{"compound": "CO on the fluorinated α-Al2O3 (0001) face with 5.1 on-top F and 5.1 bridging F per square nanometre", "system": "0.73 intact molecules per nm²", "method": "r2SCAN+rVV10", "shortest bond from adsorbate C to surface Al [Å]": 2.25, "largest change in C-O bond length on adsorption [Å]": -0.008}